DFT results

Calculations on the bond-breaking step that turns adsorbed CH3CHCHC(CH3)O into adsorbed CH3CCHC(CH3)O plus hydrogen adatom on Al/Ni-terminated NiAl(110) with optB88-vdW//rev-vdW-DF2 (remark: not checked against measurements) yield an energy change of the surface reaction, each species adsorbed on its own of 0.33 eV.
With r²SCAN, we obtain for an O atom (bonded to 2 In, 1 Ga and 1 Zn; 3.67 Å from the defect) at interstitial H (charge -1; as a hydroxyl; nearest metals In at 2.5 Å, Zn at 2.7 Å, In at 2.7 Å, In at 2.8 Å and Zn at 3.1 Å) in non-crystalline In–Ga–Zn oxide with [In]:[Ga]:[Zn] = 3:1:1 (remark: not checked against measurements; a learned potential made the glass; it may ionize in a larger cell; metals trap two of the electrons, and in HSE06 such forms are almost never as stable as charge +1; without the cell's charged background, about 0.2 eV higher per unit of positive charge; with the core hole its sign may differ) an O 1s BE shift (initial state only) vs. mean O BE of the defect-free film of 0.10 eV and an initial-state O 1s core-level shift (CLS) from the same atom's binding energy in the pristine structure of -0.14 eV.